Simulation summary

r2SCAN on HSE06 geometries run on sinoite (N2OSi2), Cu at the Si position, charge -2, spin 1/2, about C1 symmetry, nucleus: O with 1 Si at 1.57 Å and 1 Cu at 1.85 Å, 1.85 Å from the atom with the most spin finished: ¹⁷O quadrupole coupling constant = -2.84 MHz, Voronoi atomic spin population ρ = 0.070 electrons
r2SCAN on HSE06 geometries run on monoclinic ZrO2 (P21/c), interstitial C, charge -1, spin 1/2, about C1 symmetry, nucleus: O with 3 Zr at 2.04 to 2.16 Å, 2.67 Å from the atom with the most spin (remark: this charge is never the stable one) finished: ¹⁷O quadrupole coupling constant = 0.70 MHz, Voronoi atomic spin population ρ = 0.034 electrons